| Crystal | Symmetry | Case | Theory | Remark | Result | experimental value |
|---|---|---|---|---|---|---|
| InAlPSb | P3m1 | - | PBE+D3 | - | ΔEf -0.16 eV/atom | - |
| SnGe2SiO8 | No. 3 | - | SevenNet-l3i5 (machine-learned potential) | - | lowest zone-center optical phonon frequency (negative if imaginary) 153.3 cm-1 | - |
| platinum palladium silicide Pt3PdSi4 | No. 6 | on the lattice of Pt3NiSi4 | GGA-PBE | - | electronic DOS in a window of about ±0.2 eV centered on the Fermi energy 0.230 states/eV per atom | - |
| intermetallic CoNi2Sn6 | No. 71 | - | LDA | - | theoretical bandgap 0.00 eV | - |
| PbZn3Se2Te2 | Cm | - | HSE06@PBE | - | theoretical bandgap 1.47 eV | - |
| mercury zinc sulfide HgZnS2 | No. 186 | +2.25% uniaxial strain along [1-100], other dimensions held | PBE+D3(BJ) | - | hole eff. mass (directional harmonic avg.) 0.215 m0; strain energy per atom 3.046 meV per atom; tension-positive uniaxial stress 1.914 GPa | - |
| vanadium cobalt aluminum oxide VCo2AlO6 | No. 146 | - | GGA-PBE | doubtful | ΔEf -1.82 eV/atom | - |
| B1 PbS | - | - | GGA-PBEsol | - | a-axis lattice constant 5.905 angstrom; density ρ 7.720 g/cm^3; mean NN distance 2.952 angstrom; shortest S–X distance (X in the first shell) 2.952 angstrom; maximum first-shell S–neighbour separation r_max 2.952 angstrom | a = 5.94 Å (cubic), density = 7.61 g/cm³ (298 K) |
| vanadium silicide VSi | No. 216 | - | PBE+D2 | - | net spin moment 0.32 μB/atom | - |
| TaSi2C3 | No. 44 | - | GGA-PBE | - | density ρ 6.437 g/cm^3; mean NN distance 1.940 angstrom; a-axis lattice constant 3.158 angstrom; unit-cell edge length b 9.752 angstrom; length of lattice vector c 4.576 angstrom; Ta-site bond length averaged over the 4 nearest neighbours 2.109 angstrom | - |
| Hf3SiO8 | No. 71 | +1.6% uniaxial strain along [010] | GGA-PBEsol | - | a-axis lattice constant 6.146 angstrom; unit-cell edge length b 6.656 angstrom; length of lattice vector c 6.617 angstrom; density ρ 8.485 g/cm^3; mean NN distance 1.912 angstrom; shortest Si–X distance (X in the first shell) 1.818 angstrom | - |
| Na4Cl3Br | I4/mmm | -0.75% biaxial strain in the (100) plane | MACE-MPA-0+D3(BJ) (machine-learned potential) | - | strain energy per atom 0.488 meV per atom; average in-plane stress (σxx + σyy)/2 (tensile > 0) -0.471 GPa | - |